(112̄0)-oriented AgC₂GaV₄ surface (space group P6̄m2), 7.2 Å thick | WC | work function: 3.52 eV
L12 PuPd3 (space group Pm-3m), (111) surface, 4.7 Å film | r2SCAN | work function: 4.02 eV
(110)-oriented CuLaRuY surface (space group F4̄3m), 7.3 Å thick | HSEsol+SOC | work function: 3.21 eV
(112̄0)-oriented Ir₂MgZn₆ surface (space group R3̄m), 7.3 Å thick | r2SCAN | work function: 4.15 eV